Simulation summary

Ru (Fm-3m)
functional: PBEsol
DOS within ~0.2 eV of EF: 1.049 states/eV per atom
mean Fermi velocity ⟨vF⟩: 6.948 10⁵ m/s
Hill shear modulus: 208.1 GPa
Young's modulus E in the Hill approximation: 518.2 GPa
single-crystal elastic constant C11: 523.6 GPa
single-crystal elastic constant C44: 273.4 GPa
measured: Ru (hcp, P63/mmc): shear modulus = 173 GPa (298 K, annealed), Young's modulus = 414 GPa (293 K, static)

LaPd5 (P6/mmm), -1.5% biaxial strain in the (0001) plane
functional: r²SCAN
DOS within ~0.2 eV of EF: 0.735 states/eV per atom
strain energy Es: 6.264 meV atom⁻¹
mean in-plane stress σ∥ (positive = tensile): -3.874 GPa

Pd2Ga (P-62m), in the Ag2Ga lattice
functional: rSCAN
DOS within ~0.2 eV of EF: 0.441 states/eV per atom

Li6CS (P-6m2)
functional: r²SCAN
DOS within ~0.2 eV of EF: 0.095 states/eV per atom

MnSnNP (P3m1), +1% uniaxial strain along [1-100]
functional: SCAN
DOS within ~0.2 eV of EF: 0.329 states/eV per atom
mean Fermi velocity ⟨vF⟩: 3.796 10⁵ m/s
DOS spin polarization near EF: -1.84 %
maximum local spin moment: 2.990 μB

CrCdSTe (P3m1)
functional: PBE
DOS within ~0.2 eV of EF: 0.554 states/eV per atom
mean Fermi velocity ⟨vF⟩: 3.461 10⁵ m/s
DOS spin polarization near EF: 0.66 %
maximum local spin moment: 2.989 μB

FeCoNi (P3m1)
functional: PBEsol
DOS within ~0.2 eV of EF: 1.260 states/eV per atom
mean Fermi velocity ⟨vF⟩: 2.417 10⁵ m/s
DOS spin polarization near EF: -61.47 %
maximum local spin moment: 2.347 μB

rutile niobium dioxide
functional: r²SCAN
DOS within ~0.2 eV of EF: 0.471 states/eV per atom